Computed values

Crystal  Symmetry  Case  Functional  Remark  Result  experiment
MgZnCdO₃  Cm  -  DFT (PBEsol)  -  mean atomic volume 13.2 Å³/atom  -
rock-salt ZrC (001) surface  Fm3̄m  11.8 Å film  DFT-LDA  -  electron work function 4.20 eV  ZrC (Fm-3m): work function = 3.8 eV
ordered GaSe₀.₅S₀.₅  P3̄m1  neutral vacancy on the Ga sublattice (V_{Ga}) (site 4 of 4), 48-atom cell, from the pure elements  PET-OMat-S+D3(BJ) (machine-learned potential)  -  energy of formation 2.59 eV  -
Li2HfMoO6  R3  V substituting for Mo, 1 in 4  DFT (PBE)  -  total magnetic moment per cell 0.999 μB; largest atomic spin magnetic moment 0.185 μB  -
Ta₅NbN₆  P6̄2m  -  DFT (PBEsol)  -  N(E) within ~0.4 eV of E_F 0.110 states/eV per atom; G_H 194.9 GPa; Young's modulus (Voigt–Reuss–Hill average) 489.0 GPa; single-crystal elastic constant C11 558.7 GPa; single-crystal elastic constant C12 229.1 GPa; single-crystal elastic constant C13 176.5 GPa  -
HfSiO₄ (010) surface  Cmmm  9.8 Å film  DFT (PBE)  -  specific surface energy 1.34 J/m^2  -
In₅AlSb₆  Pmm2  neutral In antisite on the Sb site (In_{Sb}) (site 3 of 4), 24-atom cell  r²SCAN+rVV10  doubtful: the moment doesn't fit the electron count, so bands are partly filled on this k-mesh  total magnetic moment per cell 0.555 μB; largest atomic spin magnetic moment 0.046 μB  -
ordered Hf₀.₂₅Ti₀.₂₅Zr₀.₅O₂  P4̄2m  neutral vacancy on the Zr sublattice (V_{Zr}), 24-atom cell, from the pure elements  DFT (PBE)  -  energy of formation 16.31 eV  -
LiBeBO3  P-1  (010) surface, 4.0 Å film  HSE06@PBE  -  electron affinity (EA) 1.28 eV  -
NiAuSn8  C222  -  r2SCAN meta-GGA  doubtful: it includes the strain energy of another functional's geometry  formation energy per atom 0.02 eV atom⁻¹  -
TiAu₂  I4/mmm  -  r2SCAN meta-GGA  -  magnetic moment per atom 0.16 μB/atom  -
HfO2  P42/nmc  neutral Hf vacancy, under -3% of biaxial strain in the (001) plane, 24-atom cell  DFT (PBEsol)  -  mean outward NN displacement Δr around the defect 0.054 Å; maximum host-atom displacement 0.247 Å  -
corundum-type Ga₂O₃ (0001) surface  -  11.2 Å film  r²SCAN+D3(BJ)  -  electron affinity (EA) 3.52 eV  Ga2O3 (C2/m): electron affinity = 4 eV
Ta3Ge2Si4  C222  -  PET-OMat-S (machine-learned potential)  -  compression modulus 170 GPa  -
MnGe (001) surface  P2₁3  9.4 Å film  DFT (PBE)  -  electron work function 4.16 eV  -
CuCrS₂ (112̄0) surface  R3m  6.9 Å film  DFT-LDA  -  largest atomic spin magnetic moment 3.204 μB  -
TiSiN₂O  P1  neutral vacancy on the N sublattice (V_{N}) (next to 1 Si and 2 Ti), 30-atom cell, from the pure elements  DFT (PBE)  doubtful: it includes the strain energy of another functional's geometry  energy of formation 3.67 eV  -
Al4P3As  I-42m  under -0.5% of biaxial strain in the (001) plane  HSE06 hybrid DFT  -  calculated widest band gap in the vicinity of the Fermi level 2.057 eV; calculated energy separation between the highest filled and lowest empty states 2.057 eV  -
kesterite Ag₂ZnSiSe₄ (100) surface  -  15.0 Å film  optB88-vdW  -  IP 5.78 eV  -
CuBi₂ (101) surface  I4/mcm  8.8 Å film  DFT-LDA  -  electron work function 4.32 eV  -
ordered Mg₀.₅Zn₀.₅O  R3̄m  Ga incorporated on the Zn sublattice (Ga_{Zn}), 1 in 7  PW91  -  calculated widest band gap in the vicinity of the Fermi level 2.421 eV; calculated energy separation between the highest filled and lowest empty states 0.000 eV  Mg0.5Zn0.5O (alloy): band gap = 4.5 eV (film, metastable solid solution)
ordered In₀.₅Al₀.₅N (112̄0) surface  P3m1  8.2 Å film  PBE0@PBE  -  IP 6.45 eV  -
ordered InP₀.₅Sb₀.₅ (112̄0) surface  R3m  6.5 Å film  DFT (PBEsol)  -  IP 4.87 eV  -
MoPt2-type VNi₂  -  -  DFT-LDA  -  N(E) within ~0.2 eV of E_F 0.807 states/eV per atom; ⟨v_F⟩ 3.659 10⁵ m/s  -